Computed values

a Ga dangling bond (backed by three N) with added H near the interface of Si3N4 on the polar faces of GaN, 0.6 Å into the GaN from interface 1, the Ga face, (0001), of GaN against Si3N4; HSE06 (remark: one site in one model; a lower structure may be missing; not checked against measurements); binding energy (bound if positive) versus interstitial H at a depth of 4.9 Å in GaN, Fermi energy at mid-gap of GaN 0.33 eV